formula & space group & theory & result \\
\hline
Ba2Au3In4Sb & P-4m2 & r2SCAN meta-GGA & absorptive part of the interband relative permittivity at 3 eV 12; absorptive part of the interband relative permittivity at 5 eV 5.7 \\
ScMgIr4Ga2 & P4/mmm & r2SCAN meta-GGA & absorptive part of the interband relative permittivity at 0.5 eV 21; absorptive part of the interband relative permittivity at 0.75 eV 8.9; absorptive part of the interband relative permittivity at 1 eV 17; absorptive part of the interband relative permittivity at 1.25 eV 19; absorptive part of the interband relative permittivity at 1.5 eV 18; absorptive part of the interband relative permittivity at 2 eV 17 \\
Cu2AuZnAl & P21/m & r2SCAN meta-GGA & absorptive part of the interband relative permittivity at 3 eV 7.6; absorptive part of the interband relative permittivity at 5 eV 4.8 \\
RuRhPd2 & R3m & r2SCAN meta-GGA & absorptive part of the interband relative permittivity at 3 eV 19; absorptive part of the interband relative permittivity at 5 eV 4.8 \\
Pd6Si & Cmcm & r2SCAN meta-GGA & absorptive part of the interband relative permittivity at 3 eV 14; absorptive part of the interband relative permittivity at 5 eV 5.0 \\
Pd5GaAs & P4/mmm & r2SCAN meta-GGA & absorptive part of the interband relative permittivity at 3 eV 10; absorptive part of the interband relative permittivity at 5 eV 5.6 \\
YSc3Ni2 & C2/m & r2SCAN meta-GGA & absorptive part of the interband relative permittivity at 3 eV 13; absorptive part of the interband relative permittivity at 5 eV 6.5 \\
Mg2AgAu & P4/mmm & r2SCAN meta-GGA & absorptive part of the interband relative permittivity at 3 eV 3.7; absorptive part of the interband relative permittivity at 5 eV 3.6 \\
CaPd4Sn12 & Im-3 & r2SCAN meta-GGA & absorptive part of the interband relative permittivity at 3 eV 13; absorptive part of the interband relative permittivity at 5 eV 4.3 \\
GaCr2Se4 & Fd-3m & r2SCAN meta-GGA & absorptive part of the interband relative permittivity at 0.5 eV 20; absorptive part of the interband relative permittivity at 0.75 eV 9.9; absorptive part of the interband relative permittivity at 1 eV 9.4; absorptive part of the interband relative permittivity at 1.25 eV 3.3; absorptive part of the interband relative permittivity at 1.5 eV 2.8; absorptive part of the interband relative permittivity at 2 eV 5.0 \\
LaYMg14 & P-6m2 & r2SCAN meta-GGA & absorptive part of the interband relative permittivity at 3 eV 6.0; absorptive part of the interband relative permittivity at 5 eV 2.0 \\
BaMgIrAl2 & P4/mmm & r2SCAN meta-GGA & absorptive part of the interband relative permittivity at 3 eV 17; absorptive part of the interband relative permittivity at 5 eV 6.1 \\
LaNiSi & I41md & r2SCAN meta-GGA & absorptive part of the interband relative permittivity at 3 eV 11; absorptive part of the interband relative permittivity at 5 eV 7.5 \\
MgPd2Al2 & P4/mbm & r2SCAN meta-GGA & absorptive part of the interband relative permittivity at 0.5 eV 46; absorptive part of the interband relative permittivity at 0.75 eV 20; absorptive part of the interband relative permittivity at 1 eV 19; absorptive part of the interband relative permittivity at 1.25 eV 25; absorptive part of the interband relative permittivity at 1.5 eV 28; absorptive part of the interband relative permittivity at 2 eV 21 \\
Sr2Pd2Sb & C2/c & r2SCAN+rVV10 & absorptive part of the interband relative permittivity at 0.5 eV 44; absorptive part of the interband relative permittivity at 0.75 eV 20; absorptive part of the interband relative permittivity at 1 eV 14; absorptive part of the interband relative permittivity at 1.25 eV 22; absorptive part of the interband relative permittivity at 1.5 eV 19; absorptive part of the interband relative permittivity at 2 eV 13 \\
Pd8PtTe2 & C2/m & r2SCAN meta-GGA & absorptive part of the interband relative permittivity at 3 eV 12; absorptive part of the interband relative permittivity at 5 eV 5.1 \\